## (11-20) InCdAsS surface (R3m, no. 160), 6.3 Å thin film
HISS results
remark: doubtful: it includes the strain energy of another functional's geometry
surface formation energy: 0.55 J m⁻²

## In2Ga3PAs4 (Imm2), (100) surface, 8.2 Å film
HSE06 results
surface formation energy: 0.60 J m⁻²

## (10-10) C14 Cr2Ti surface (P63/mmc, no. 194), 12.5 Å thin film
r2SCAN results
surface formation energy: 3.07 J m⁻²

## Mg4ScZn5 (P4/mmm), (110) surface, 9.2 Å film
PET-OMat-S (machine-learned potential) results
remark: doubtful: the cells may differ in a second way, such as a distortion that only some of them made, so their differences needn't come from the stated change
surface formation energy: 0.72 J m⁻²

## (0 1 0) MnBSi surface (P21/m, no. 11), 7.1 Å thin film
LDA results
remark: doubtful: it includes the strain energy of another functional's geometry
surface formation energy: 2.87 J m⁻²

## (1 1 0) SnAuPd surface (I4mm, no. 107), 12.5 Å thin film
MACE-MPA-0 (machine-learned potential) results
surface formation energy: 0.46 J m⁻²

## (1 0 0) Rb2GeBr2I2 surface (I4/mmm, no. 139), 13.6 Å thin film
PBEsol results
surface formation energy: 0.17 J m⁻²

## (1 1 0) ordered Hf0.25Zr0.75N surface (P4/mmm, no. 123), 9.1 Å thin film
PET-OMAD-S (machine-learned potential) results
surface formation energy: 1.41 J m⁻²

## (0 0 1) MoTi4N4 surface (I4/m, no. 87), 8.4 Å thin film
HISS results
remark: doubtful: it includes the strain energy of another functional's geometry
surface formation energy: 1.88 J m⁻²

## (1 0 0) PtPdGe surface (P4/nmm, no. 129), 7.7 Å thin film
r2SCAN results
surface formation energy: 1.35 J m⁻²

## Y3CuGa2Al3 (P-62m), (10-10) surface, 6.0 Å film
vdW-DF2 results
remark: doubtful: it includes the strain energy of another functional's geometry
surface formation energy: 1.02 J m⁻²

## (0 1 0) ordered BaSn0.5Ge0.5 surface (Amm2, no. 38), 7.7 Å thin film
PBEsol results
surface formation energy: 0.79 J m⁻²

## (1 0 1) VZr4N4 surface (I4/m, no. 87), 7.6 Å thin film
MS-PBEl results
remark: doubtful: it includes the strain energy of another functional's geometry
surface formation energy: 2.18 J m⁻²

## (10-10) Bi2NiAu surface (P-3m1, no. 164), 11.3 Å thin film
SevenNet-l3i5 (machine-learned potential) results
surface formation energy: 0.38 J m⁻²

## (1 1 0) CuNb5 surface (P4/mmm, no. 123), 9.3 Å thin film
PET-OMat-S (machine-learned potential) results
surface formation energy: 2.06 J m⁻²

## (0 1 0) Al3Cu2CoZrSc2 surface (Amm2, no. 38), 22.6 Å thin film
PET-OMat-S (machine-learned potential) results
surface formation energy: 1.41 J m⁻²